When amorphous Ge17S57Te26 is calculated with r2SCAN with HSE06's shift (remark: a learned potential made the glass; this method failed a lab check: Tauc gap, between like materials), the calculated Tauc band gap is 1.31 eV. When a-Ge31As15S54 (at.%) is calculated with r2SCAN with HSE06's shift (remark: a learned potential made the glass; this method failed a lab check: Tauc gap, between like materials), the calculated Tauc band gap is 1.73 eV. When a-(Al2O3)0.393(SiO2)0.571(B2O3)0.036 is calculated with r2SCAN with HSE06's shift (remark: a learned potential made the glass), the calculated Tauc band gap is 6.22 eV and the refractive index n at λ = 633 nm is 1.577. We ran r2SCAN+rVV10 on a-(SnO2)0.636(In2O3)0.11(ZrO2)0.208(Al2O3)0.046 (remark: a learned potential made the glass) and found that its dens. is 6.230 g/cm^3, its Young's modulus is 126 GPa, its average coordination number of the cations is 5.85, its mean bond length ⟨d⟩ is 2.076 angstrom and its formation energy is -2.21 eV atom⁻¹. When a-(SnO2)0.649(Ga2O3)0.196(In2O3)0.155 is calculated with r²SCAN (remark: a learned potential made the glass), the static dielectric constant ε0 is 14.9. We ran r2SCAN with HSE06's shift on a-(Ta2O5)0.338(HfO2)0.496(Al2O3)0.165 (remark: a learned potential made the glass) and found that its calculated Tauc band gap is 4.86 eV and its refractive index n at λ = 633 nm is 2.014. When a-Ge5Si14Se81 (at.%) is calculated with r2SCAN with HSE06's shift (remark: a learned potential made the glass; this method failed a lab check: Tauc gap, between like materials), the calculated Tauc band gap is 1.75 eV. We ran r²SCAN on amorphous Ta77N23 (remark: a learned potential made the glass) and found that its dens. is 15.20 g/cm^3, its mean coordination number (MCN) is 11.1, its mean bond length ⟨d⟩ is 2.824 angstrom and its formation energy is -0.401 eV atom⁻¹.